First-principles data

## one Ag adatom on monolayer MoS₂ stretched biaxially by 3%
r2SCAN+rVV10 results
nearest-neighbor S distance at the lowest-energy site: 2.60 Å
vertical adatom height in the most favourable adsorption site, referenced to the clean surface's outermost atom: 1.77 Å
Bader charge q in the most favorable site: 0.44 e
adatom local spin magnetic moment, magnitude, by Hirshfeld analysis at the energetically most favourable site: 0.19 μ_B

## lone sodium adatom on monolayer WS₂
r2SCAN+rVV10 results
nearest S neighbor distance in the transition-state geometry of the most favorable hop: 2.74 Å
h_TS of the easiest hop (zero at the clean surface's outermost atom): 2.24 Å
net atomic charge from Bader analysis at the saddle of the easiest hop: 0.79 e
abs(m_s) of the adatom from Hirshfeld partitioning, saddle point of the lowest-barrier hop: 0.16 μ_B

## a single Mn adatom on monolayer 1T-ZrS2
r2SCAN+rVV10 results
remark: may depend on the cell and k-mesh
nearest-neighbor S distance at the lowest-energy site: 2.27 Å
vertical adatom height in the most favourable adsorption site, referenced to the clean surface's outermost atom: 0.79 Å
Bader charge q in the most favorable site: 1.03 e
adatom local spin magnetic moment, magnitude, by Hirshfeld analysis at the energetically most favourable site: 4.00 μ_B

## Sn adatom on single-layer 1T-HfS₂
r2SCAN+rVV10 results
remark: may depend on the cell and k-mesh
nearest S neighbor distance in the transition-state geometry of the most favorable hop: 2.58 Å
h_TS of the easiest hop (zero at the clean surface's outermost atom): 1.76 Å
net atomic charge from Bader analysis at the saddle of the easiest hop: 0.97 e
abs(m_s) of the adatom from Hirshfeld partitioning, saddle point of the lowest-barrier hop: 0.33 μ_B